Calculated properties

Q: What does hybrid DFT (HSE06) give for PtRb6Ge2O2S6 (No. 2)?
A: The computed direct band gap is 3.25 eV and the computed Eg (with SOC) is 3.21 eV.

Q: What does DFT (r2SCAN) give for β-SrCN2 (R-3m)?
A: The high-frequency dielectric constant ε∞ (r2SCAN) is 3.04.